r2SCAN gives an O atom (bonded to 2 In, 1 Ga and 1 Zn; 3.98 Å from the defect) at interstitial H (charge +1; as a hydroxyl; nearest metals Ga at 2.3 Å, In at 2.8 Å, In at 2.9 Å, In at 3.2 Å and In at 3.3 Å) in low-density amorphous structure of InGaZnO4 at 5.53 grams per cubic centimetre (remark: such values missed their lab check; a learned potential made the glass) a quadrupole coupling C_Q of ¹⁷O of -2.05 MHz and a field-gradient asymmetry η of 0.89.